When LaPd in Cmcm (r2SCAN structure, axes a < c < b) is calculated with GGA-PBEsol, the Sharvin conductance per unit area through the (001) plane is 0.714 ×10¹⁵ S/m², the Sharvin conductance per unit area through the (100) plane is 0.539 ×10¹⁵ S/m², the Sharvin conductance per unit area through the (010) plane is 0.495 ×10¹⁵ S/m², the Sharvin conductance per unit area through the (110) plane is 0.551 ×10¹⁵ S/m², the Sharvin conductance per unit area through the (101) plane is 0.661 ×10¹⁵ S/m² and the Sharvin conductance per unit area through the (011) plane is 0.680 ×10¹⁵ S/m². When Ca2MgPt2 in Immm is calculated with r2SCAN with spin–orbit coupling (remark: not checked against measurements), the Sharvin conductance per unit area through the (111) plane is 0.506 ×10¹⁵ S/m² and the average Sharvin conductance per unit area over all plane orientations is 0.477 ×10¹⁵ S/m². When monoclinic Al8Mo3 in C2/m, monoclinic is calculated with LAK (remark: not checked against measurements; it has a gap in HSE06, so may be no metal), the Sharvin conductance per unit area through the (111) plane is 0.0136 ×10¹⁵ S/m² and the average Sharvin conductance per unit area over all plane orientations is 0.0153 ×10¹⁵ S/m². When Pb2Bi2Te5 in P-3m1 (r2SCAN structure) is calculated with LAK (remark: without dispersion, so weakly bound layers or chains may lie too far apart; its Fermi surface is small, so slight doping could change this greatly; it has a gap, or nearly one, in some functional, so may be no metal), the Sharvin conductance per unit area through the (0001) plane is 0.0112 ×10¹⁵ S/m², the Sharvin conductance per unit area through the (10-10) plane is 0.0214 ×10¹⁵ S/m², the Sharvin conductance per unit area through the (11-20) plane is 0.0216 ×10¹⁵ S/m² and the Sharvin conductance per unit area through the (10-11) plane is 0.0210 ×10¹⁵ S/m². We ran r2SCAN with spin–orbit coupling on hexagonal ZrIr3B4 in P63/m, hexagonal (relaxed using the r2SCAN functional) and found that its Sharvin conductance per unit area through the (0001) plane is 0.512 ×10¹⁵ S/m², its Sharvin conductance per unit area through the (10-10) plane is 0.283 ×10¹⁵ S/m², its Sharvin conductance per unit area through the (11-20) plane is 0.282 ×10¹⁵ S/m² and its Sharvin conductance per unit area through the (10-11) plane is 0.475 ×10¹⁵ S/m².